Simulation summary

A Ga atom (bonded to 4 O; 3.23 Å from the defect) at interstitial H (charge -1; as H on metal; nearest metals Zn at 1.7 Å, Ga at 1.7 Å, Zn at 2.7 Å, Ga at 3.2 Å and Ga at 3.2 Å) in amorphous InGaZnO4 (a-InGaZnO4) was studied in HSE06 on r²SCAN geometries (remark: such values missed their lab check; a learned potential made the glass; usually not the lowest form at this charge; the sign means little, as η is near 1), where its ⁷¹Ga NMR quadrupolar coupling parameter C_Q equals 11.5 MHz.